Task: estimate the phonons at Γ and the response to a field (r2SCAN) result for Cu2CdGeTe2S2 in C2.
Answer: static permittivity, as AMSET was given it 14.1 and polar phonon's effective energy 24 meV

Task: estimate the phonons at Γ and the response to a field (r2SCAN) result for CdBeS2 in I-42d.
Answer: static permittivity, as AMSET was given it 8.9 and polar phonon's effective energy 41 meV

Q: What does phonons at Γ and the response to a field (r2SCAN+rVV10) give for Rb2SiAs2 in Ibam?
A: The static permittivity, as AMSET was given it is 8.9 and the polar phonon's effective energy is 17 meV.

Task: estimate the phonons at Γ and the response to a field (r2SCAN) result for LiCaN in Pnma.
Answer: static permittivity, as AMSET was given it 12.1 and polar phonon's effective energy 64 meV

Q: What does phonons at Γ and the response to a field (r2SCAN+rVV10) give for InGeTe3 in R-3 (temperature: 600, bands: hse06, carriers: holes, doping: 19)?
A: The static permittivity, as AMSET was given it is 17.9 and the polar phonon's effective energy is 16 meV.

Q: What does phonons at Γ and the response to a field (r2SCAN) give for ScVO2(TeO3)2 in P21/c?
A: The static permittivity, as AMSET was given it is 11.1 and the polar phonon's effective energy is 44 meV.

Task: estimate the phonons at Γ and the response to a field (r2SCAN+rVV10) result for Ba2SnTe3 in C2/m (temperature: 600, bands: hse06, carriers: electrons, doping: 19).
Answer: static permittivity, as AMSET was given it 31.4 and polar phonon's effective energy 15 meV

Task: estimate the phonons at Γ and the response to a field (r2SCAN+rVV10) result for ZrOTe in P4/nmm.
Answer: static permittivity, as AMSET was given it 19.7 and polar phonon's effective energy 38 meV